Computed values

| Formula | Symmetry | Case | Theory | Remark | Result |
|---|---|---|---|---|---|
| AlBNP | P-6m2 | - | PBE+D3(BJ) | - | C33 37.77 GPa; C44 10.17 GPa |
| HfZrN₂ | Pmmn, no. 59 | biaxial ε_∥ = -2%, (001) plane | DFT-r2SCAN | - | lattice parameter a 3.097 angstrom; lattice parameter b 5.340 angstrom; c-axis lattice parameter 5.538 angstrom; crystal density 10.80 g/cm³; mean distance to the closest neighbouring atom 2.232 angstrom; distance from hafnium to the closest atom in its first coordination shell 2.221 angstrom |
| TaPI | P3m1, no. 156 | - | r2SCAN+D3(BJ) | doubtful | DOS within ~0.4 eV of E_F 0.487 states/eV per atom |
| CdZnO2 | P3m1 | +2% biaxial strain in the (0001) plane | DFT-PBE | - | lowest q = 0 optical phonon frequency ν_opt (minus sign if imaginary) 71.21 cm-1 |
| Sr₂PtSeO₆ | I4/m, no. 87 | - | HSE06@PBE | - | calculated E_g 0.9 eV |
| Hf₄ZrNbN₆ | P3m1, no. 156 | biaxial ε_∥ = +3%, (0001) plane | DFT-r2SCAN | - | calculated E_g 0.0 eV |
| PbSnSbBi | R3m, no. 160 | P = 1.5 GPa | DFT-PBE | doubtful | mean distance to the closest neighbouring atom 3.127 angstrom; distance from bismuth to the closest atom in its first coordination shell 3.202 angstrom |
| ZnCu₂ | I4/mmm, no. 139 | ε_biax = +2% in the (001) plane, all other strains zero | PET-MAD-S 1.6 (machine-learned potential) | - | total energy per atom referenced to zero strain 7.040 meV/atom; average of the two in-plane principal stresses (tension taken as positive) 4.426 GPa |
| HfSnSe₂S₂ | - | free-standing 2D crystal, in-plane uniaxial ε = +1.6%, ⊥ shortest lattice translation | LDA (VWN) | - | calculated E_g 0.0 eV |
| brannerite-type CuV₂O₆ | C2/m, no. 12 | - | DFT-PBEsol | not the ground state | net magnetic moment μ 0.1 μB/atom |
| Ti₂NbCN₂ | Immm, no. 71 | - | revPBE | - | DOS within ~0.2 eV of E_F 0.365 states/eV per atom |
| WMoSi4 | Cmme | - | LAK | doubtful: it includes the strain energy of another functional's geometry | enthalpy of formation -0.3 eV atom⁻¹ |